LDA predicts that AlB2N3 [P6_3/m] has a calculated minimum direct band gap of 2.799 eV.